Simulation summary

Task: estimate the DFT (r2SCAN) result for Bi diffusion along the coincidence interface of Cu(111) with Ti-terminated TiN(111) (matched at 4:3 surface cells, rotated by 30°, TiN strained by -2.4% and -2.4%) (remark: this method missed its lab check; an idealized interface).
Answer: migration energy of the Bi–vacancy pair on Cu sites along [-101] 0.81 eV and migration energy of the Bi–vacancy pair on Cu sites along [1-21] 0.81 eV